Computed values

We ran r2SCAN+rVV10 on CoSi$_{2}$ (110) [Fm$\bar{3}$m] on top of BN (100) [F$\bar{4}$3m], fit 2 and found that its shortest distance across is 1.68 Å and its interface dipole is -3.04 eV.

When IrO$_{2}$ (101) [P4$_{2}$/mnm] on top of TiO$_{2}$ (101) [P4$_{2}$/mnm] is calculated with r2SCAN+rVV10, the shortest distance across is 1.97 Å and the interface dipole is -0.308 eV.

We ran r2SCAN+rVV10 on Ag (111) [Fm$\bar{3}$m] on top of ZnS (111)A [F$\bar{4}$3m] and found that its shortest distance across is 2.73 Å and its interface dipole is 0.307 eV.

When P42/mnm RuO2(100) on P2/c YTaO4(001), fit 2 is calculated with r2SCAN+rVV10, the shortest distance across is 2.00 Å and the interface dipole is -0.296 eV.

We ran r2SCAN+rVV10 on CuAl$_{2}$ (211) [I4/mcm] on top of GaP (100) [F$\bar{4}$3m] and found that its shortest distance across is 2.27 Å and its interface dipole is -1.79 eV.

When TiW (111) [Fd$\bar{3}$m] [bcc (111)] on top of CaZn$_{2}$P$_{2}$ (0001) [P$\bar{3}$m1] is calculated with r2SCAN+rVV10, the shortest distance across is 2.44 Å and the interface dipole is -0.905 eV.

We ran r2SCAN+rVV10 on LaZn$_{5}$ (10$\bar{1}$0) [P6/mmm] on top of CdCl$_{2}$ (0001) [R$\bar{3}$m], fit 2 and found that its shortest distance across is 2.52 Å and its interface dipole is -1.20 eV.

When Fd-3m TiW(100) [bcc (100)] on P42/mnm MgTa2O6(100) is calculated with r2SCAN+rVV10, the shortest distance across is 1.90 Å and the interface dipole is -1.46 eV.

When I4/m Nb5Se4(100) on F-43m ZnSe(110) is calculated with r2SCAN+rVV10, the shortest distance across is 2.61 Å and the interface dipole is -0.203 eV.

We ran r2SCAN+rVV10 on Au (111) [Fm$\bar{3}$m] on top of CuAlS$_{2}$ (110) [I$\bar{4}$2d], fit 2 and found that its shortest distance across is 2.47 Å and its interface dipole is 0.0362 eV.

We ran r2SCAN+rVV10 on Ti$_{3}$O (0001) [P$\bar{3}$1c] on top of Si (111) [Fd$\bar{3}$m] and found that its shortest distance across is 2.47 Å and its interface dipole is 0.193 eV.

When NiSi$_{2}$ (111) [Fm$\bar{3}$m] on top of HfO$_{2}$ (10$\bar{1}$) [P2$_{1}$/c] is calculated with r2SCAN+rVV10, the shortest distance across is 1.67 Å and the interface dipole is 0.868 eV.

We ran r2SCAN+rVV10 on Cmcm ZrSi2(001) on F-43m BN(110) and found that its shortest distance across is 2.03 Å and its interface dipole is -0.900 eV.

When IrO$_{2}$ (100) [P4$_{2}$/mnm] on top of La$_{2}$O$_{3}$ (110) [Ia$\bar{3}$] is calculated with r2SCAN+rVV10, the shortest distance across is 1.91 Å and the interface dipole is 3.39 eV.

When NiSb (0001) [P6$_{3}$/mmc] on top of ThO$_{2}$ (111) [Fm$\bar{3}$m] is calculated with r2SCAN+rVV10, the shortest distance across is 1.87 Å and the interface dipole is 1.49 eV.

We ran r2SCAN+rVV10 on Pd$_{5}$B$_{2}$ (100) [C2/c] on top of 4H SiC (11$\bar{2}$0) and found that its shortest distance across is 2.10 Å and its interface dipole is -0.877 eV.